Simulation summary

| Compound | Symmetry | Case | Functional | Computed direct band gap [eV] |
|---|---|---|---|---|
| cubic AuCaSrAs | F-43m | - | HSE | 0.783 |
| tetragonal InBaLiSb2 | I-4m2 | - | MS2 | 0.193 |
| rhombohedral ZnCdMgS3 | R3m | +2% uniaxial strain along [11-20] | GGA-PBEsol | 1.651 |
| monoclinic ordered PbS0.25Te0.75 | C2/m | - | rev-vdW-DF2 | 0.707 |